Calculated properties

Formula & Case & Method & Remark & Result \\
\hline
N on O's site with added H near the interface of amorphous Al2O3 on β-Ga2O3(-201) & 3.3 Å into the β-Ga2O3 from interface 1 & HISS & one site in one model; not checked against measurements & binding energy of H relative to a free H atom (positive if bound), charge state +2 before and after binding 3.61 eV; binding energy of H relative to a free H atom (positive if bound), charge state 0 before and after binding 4.53 eV; binding energy (positive if bound) relative to a free H atom (Fermi level at mid-gap of β-Ga2O3) 4.53 eV; binding energy (positive if bound) relative to a free H atom (Fermi level at the CBM of β-Ga2O3) 2.77 eV \\
an O vacancy with added H near the interface of amorphous ZrO2 on amorphous SiO2 & 0.3 Å into the amorphous ZrO2 from interface 1 & HISS & one site in one model; not checked against measurements & binding energy of H relative to a free H atom (positive if bound), charge state +1 before and after binding 4.15 eV; binding energy of H relative to a free H atom (positive if bound), charge state 0 before and after binding 2.05 eV \\
an N dangling bond (backed by two Si) with added H near the interface of Si3N4 on the polar faces of GaN & 2.7 Å into the amorphous Si3N4 from interface 1, the Ga face, (0001), of GaN against Si3N4 & HISS & one site in one model; a lower structure may be missing; a form with H as a separate proton is probably lower; not checked against measurements & binding energy relative to an isolated H atom (positive if bound) with the Fermi level at the valence band maximum of GaN 4.01 eV \\
V_C-H complex near the interface of SiO$_{2}$ on polar 4H-SiC faces & 3.8 Å into the 4H-SiC from interface 1, the Si face, (0001), of 4H-SiC against SiO2 & HISS & one site in one model; the passivant doesn't stay bonded at the defect; not checked against measurements & binding energy of H relative to a free H atom (positive if bound), charge state -1 before and after binding 2.83 eV; energy released on binding a free H atom with the Fermi level at the bottom of the 4H-SiC conduction band 2.19 eV \\
an O vacancy with added H near the interface of HfSiO4 on Si(001) & 0.4 Å into the amorphous HfSiO4 from interface 1, the upper (001) face of Si against HfSiO4 & HISS & one site in one model; a lower structure may be missing; not checked against measurements & energy gained on binding a free hydrogen atom when the Fermi level lies at the valence band maximum of silicon 3.17 eV \\
N on O's site with added H near the interface of amorphous HfO2 on amorphous In2O3 & 0.6 Å into the amorphous In2O3 from interface 1 & HISS & one site in one model; includes a wider rearrangement of the stack; the passivant doesn't stay bonded at the defect; its depth differs with its charge; not checked against measurements & binding energy of H relative to a free H atom (positive if bound), charge state +1 before and after binding 4.17 eV \\
O vacancy with added H near the interface of monoclinic HfO$_{2}$(001) on amorphous SiO$_{2}$ & 0.8 Å into the monoclinic HfO2 from interface 2 & r2SCAN & one site in one model; the defect moves or rebonds away from this site; not checked against measurements & binding energy of H relative to a free H atom (positive if bound), charge state +1 before and after binding 3.76 eV; binding energy (positive if bound) relative to a free H atom (Fermi level at mid-gap of monoclinic HfO2) 2.33 eV \\
an O vacancy with added H near the interface of Al2O3 on GaN(0001) & 1.1 Å into the amorphous Al2O3 from interface 2, the N face, (000-1), of GaN against Al2O3 & r2SCAN & one site in one model; the passivant doesn't stay bonded at the defect; includes a wider rearrangement of the stack; its depth differs with its charge; not checked against measurements & binding energy of H relative to a free H atom (positive if bound), charge state +1 before and after binding 3.87 eV \\
S on Si's site with added H near the interface of pseudomorphic Si0.75Ge0.25 on Si(001) & 3.4 Å into the Si from interface 1 & HISS & one site in one model; not checked against measurements & binding energy of H relative to a free H atom (positive if bound), charge state +1 before and after binding 2.64 eV; binding energy of H relative to a free H atom (positive if bound), charge state 0 before and after binding 2.62 eV; binding energy relative to an isolated H atom (positive if bound) with the Fermi level at the valence band maximum of Si$_{0.75}$Ge$_{0.25}$ 2.27 eV; hydrogen binding energy referenced to the isolated atom (Fermi energy at the center of the Si$_{0.75}$Ge$_{0.25}$ bandgap, positive if favorable) 2.64 eV; binding energy relative to an isolated H atom with the Fermi level at the conduction band minimum of Si$_{0.75}$Ge$_{0.25}$ (positive = bound) 2.62 eV \\
O dangling bond (backed by one Al) with added H near the interface of amorphous Al2O3 on monolayer MoS2 & 0.3 Å into the amorphous Al2O3 from interface 2 & HSE06+D3(BJ) & one site in one model; includes a wider rearrangement of the stack; a lower structure may be missing; a form with H as a separate proton is probably lower; not checked against measurements & atomic H binding energy (positive if bound), E$_{F}$ at the VBM of single-layer MoS$_{2}$ 3.19 eV \\
O vacancy plus H close to the interface between orthorhombic-phase Hf$_{0.5}$Zr$_{0.5}$O$_{2}$(100) and amorphous SiO$_{2}$ & 1.8 Å into the orthorhombic Hf0.5Zr0.5O2 from interface 1 & HSE06 & one site in one model; not checked against measurements & binding energy of H relative to a free H atom (positive if bound), charge state +1 before and after binding 3.67 eV; binding energy of H relative to a free H atom (positive if bound), charge state 0 before and after binding 2.72 eV; binding energy of H relative to a free H atom (positive if bound), charge state -1 before and after binding 3.45 eV; binding energy (positive if bound) relative to a free H atom (Fermi level at the CBM of orthorhombic Hf0.5Zr0.5O2) 2.92 eV \\
boron substituting for silicon with added hydrogen close to the interface between HfO$_{2}$ and Si(001) & 0.0 Å into the amorphous HfO2 from interface 1, the upper (001) face of Si against HfO2 & HSE06 & one site in one model; the passivant doesn't stay bonded at the defect; not checked against measurements & binding energy of H relative to a free H atom (positive if bound), charge state 0 before and after binding 3.11 eV; binding energy of H relative to a free H atom (positive if bound), charge state -1 before and after binding 1.32 eV; H binding energy with respect to the isolated atom, Fermi energy at the conduction-band edge of Si (positive if binding is favourable) 2.39 eV \\
H-containing P_Si complex near the SiO$_{2}$/Si(001) interface (model no. 3) & 0.3 Å into the Si from interface 1 & HISS & one site in one model; the passivant doesn't stay bonded at the defect; not checked against measurements & binding energy of H relative to a free H atom (positive if bound), charge state 0 before and after binding 4.09 eV; energy gained on binding a free hydrogen atom when the Fermi level lies at the valence band maximum of silicon 2.73 eV; hydrogen binding energy referenced to the free atom for a Fermi level in the middle of the silicon band gap (positive when bound) 3.43 eV; H binding energy with respect to the isolated atom, Fermi energy at the conduction-band edge of Si (positive if binding is favourable) 4.09 eV \\
N vacancy with added H near the SiO$_{2}$/GaN(1$\bar{1}$00) interface & 0.5 Å into the GaN from interface 1 & HSE06 & one site in one model; not checked against measurements & binding energy relative to an isolated H atom with the Fermi level at the conduction band minimum of GaN (positive = bound) 2.26 eV \\